DFT results

| crystal | space group | system | functional | remark | result |
|---|---|---|---|---|---|
| orthorhombic ordered Si0.5Ge0.4Sn0.1 | Imm2 | +1.2% [001] uniaxial strain | PET-OMat-S (machine-learned potential) | - | mean atomic volume 23.2 A^3/atom |
| cubic AgBC4N4 | P-43m | +0.8% equibiaxial strain in (001) | PBEsol | - | threshold energy for strong absorption (10 per micrometer) 4.181 eV; optical reflectivity at a wavelength of 589 nm 7.995 %; n(589 nm) 1.788; imaginary part of the refractive index at 589 nm 0.000; n(193 nm) 2.071; imaginary part of the refractive index at 193 nm 0.127 |
| hexagonal W3GaC2 | P6_3/mmc | - | r2SCAN | - | E_f 0.16 eV/atom |
| triclinic C5H13N3O3 | P-1 | -2% equibiaxial strain in (001) | HSE06+D3(BJ) | doubtful | electron effective mass m* 6.84 m₀ |